Computed values

- tetragonal TiRuPdGa in I-4m2, #119, on the lattice of ZrRuPdGa: r2SCAN meta-GGA density of states within about 0.2 eV of the Fermi level 0.335 states/eV per atom, mean Fermi velocity 5.491 10⁵ m/s, Drude plasma energy (mean over directions) 4.177 eV, Drude plasma energy (in the basal plane) 1.385 eV, Drude plasma energy (along c) 6.965 eV, resistivity times mean free path, ρλ (mean over directions) 16.54 10⁻¹⁶ Ω m²